When Ra3SnSe3S (R3m) is calculated with r2SCAN+rVV10, the net magnetic moment is 0.0 μB/atom.